First-principles data

tetragonal MnFe$_2$Co$_2$Ni$_7$ (P4/mmm, no. 123), Al atom occupying a Fe lattice site, 1 in every 8 substituted | PBEsol | lattice constant a 3.479 Å | lattice constant c 10.59 Å | mean distance from the doped site to its 12 nearest neighbours 2.487 Å | change in volume per atom 0.125 %
monoclinic CaBiO$_3$ (P2$_1$/c, no. 14) | HSE06 | lattice constant a 5.739 Å | lattice constant b 5.992 Å | lattice constant c 10.08 Å | density 6.902 g/cm³ | mean distance to the nearest neighbour 2.167 Å | β of the conventional cell 124.5 °
monoclinic ordered GeS$_{0.5}$Se$_{1.5}$ (Cm, no. 8), Te atom occupying a Se lattice site (site 3 of 3), 8.33% Te doping | r2SCAN+D3(BJ) | lattice constant a 11.05 Å | lattice constant b 6.088 Å | lattice constant c 6.211 Å | mean distance from the doped site to its 2 nearest neighbours 2.570 Å | change in volume per atom 1.756 %
CuPtF6 (P-1), Cr substituting for Pt, 1 in 6 | r2SCAN | lattice constant a 4.924 Å | lattice constant b 4.898 Å | lattice constant c 9.527 Å | mean distance from the doped site to its 6 nearest neighbours 1.837 Å | change in volume per atom -0.504 %
rhombohedral CaGa$_2$As$_2$O$_7$ (R32, no. 155), S atom occupying an O lattice site (2-fold site), 1 in every 21 substituted | HSE06 | lattice constant a 5.191 Å | lattice constant c 24.46 Å | mean distance from the doped site to its 2 nearest neighbours 2.198 Å | change in volume per atom 3.209 %
BaCuBi (P-6m2), Cd substituting for Cu, 1 in 8 | r2SCAN | lattice constant a 4.718 Å | lattice constant c 4.925 Å | mean distance from the doped site to its 3 nearest neighbours 2.876 Å | change in volume per atom 2.308 %
Co7Pt (Immm) | r2SCAN | lattice constant a 5.075 Å | lattice constant b 5.079 Å | lattice constant c 7.188 Å | density 10.89 g/cm³ | mean distance to the nearest neighbour 2.537 Å | mean distance from Pt to its 12 nearest neighbours 2.539 Å
orthorhombic Cu$_2$SiS$_3$ (Fdd2, no. 43) | HSE06 | lattice constant a 7.442 Å | lattice constant b 22.45 Å | lattice constant c 10.24 Å | density 3.901 g/cm³ | mean distance to the nearest neighbour 2.178 Å | shortest distance between two atoms 2.082 Å [observed: Cu2SiS3 (wurtzite, P63mc): density = 3.81 g/cm³ (300 K, high-temperature allotrope)]
cubic Mo$_3$Ir (Pm-3n, no. 223) | r2SCAN | lattice constant a 4.973 Å [observed: a = 4.968 Å (A15)]
rhombohedral Ni$_3$InSnS$_2$ (R-3m, no. 166), Ge atom occupying an In lattice site, 1 in every 4 substituted | r2SCAN | lattice constant a 5.421 Å | lattice constant c 13.12 Å | mean distance from the doped site to its 6 nearest neighbours 2.552 Å | change in volume per atom -0.737 %
hexagonal ordered Ta$_{0.5}$Nb$_{0.5}$N (P-6m2, no. 187) | r2SCAN | lattice constant a 2.947 Å | lattice constant c 5.767 Å | density 11.56 g/cm³ | mean distance to the nearest neighbour 2.227 Å | shortest distance between two atoms 2.224 Å
triclinic Y$_6$As$_2$Sb$_3$Bi (P-1, no. 2) | r2SCAN | lattice constant a 4.303 Å | lattice constant b 8.653 Å | lattice constant c 9.641 Å